First-principles data

We ran HSE06@PBE on CdI2-type hafnium disulfide (+0.8% isotropic strain within the (0001) plane) (remark: doubtful: the step to a band edge, which was taken from another method's bands, may not hold here) and found that its theoretical smallest direct gap is 2.807 eV.
When Pt5Se4 (P2_1/c) (-4.5% isotropic strain within the (001) plane) is calculated with r2SCAN, the density of states within about 0.4 eV of the Fermi level is 0.277 states/eV per atom, the energy relative to the unstrained cell is 64.99 meV/atom and the mean in-plane stress, positive in tension is -13.09 GPa.